Calculated properties

V₈N(100)/rhombohedral GeTe(11-20) by r2SCAN+rVV10 (remark: this method failed a lab check: work of separation) => work of separation 2.90 J m-2
TiN(100)/KZnF₃(100) by r2SCAN+rVV10 (remark: this method failed a lab check: work of separation) => work of separation 1.75 J m-2
AlSb(110)/AgGaS₂(101) by r2SCAN+rVV10 => work of separation 0.888 J m-2, closest atomic contact across the interface 2.29 Å, interface dipole potential -0.152 eV
Pnma MoO3(100) on R-3m GaGeTe(0001) by r2SCAN+rVV10 => work of separation 0.234 J m-2, closest atomic contact across the interface 3.29 Å, interface dipole potential 1.33 eV